Computed values

Ga7P4Sb3 in No. 8, Cm site ordering, fraction of unlike pairs = 48%; DFT-PBE; density 4.750 g/cm³; mean distance to the nearest neighbour 2.446 Å; lattice constant a 13.58 Å; lattice constant b 4.107 Å; lattice constant c 12.31 Å; β of the conventional cell 95.68 °
CuScPCl in No. 160; PBE+D3(BJ); density 3.444 g/cm³; mean distance to the nearest neighbour 2.371 Å; lattice constant a 3.775 Å; lattice constant c 20.50 Å; mean distance from the P site to its 4 nearest neighbours 2.290 Å